tetragonal GeO3Ti (P4mm), 8 GPa by PBEsol -> mh* (harmonic average over directions) 0.527 m_e